{"compound": "amorphous InZnO_x (In/Zn = 1/2)", "system": "Zn atom (neighbours O at 1.89, 1.92, 1.99 and 2.03 Å; nearest metal Zn at 2.68 Å; 2.38 Å from the defect) at interstitial H (charge +1; as a hydroxyl; nearest metals Zn at 2.4 Å, Zn at 2.4 Å, Zn at 2.5 Å, Zn at 2.6 Å and In at 2.6 Å)", "method": "HSE06 on r2SCAN geometries", "remark": "such values missed their lab check; a learned potential made the glass", "QCC C_Q for Zn-67 [MHz]": -22.7, "EFG asymmetry parameter η": 0.74}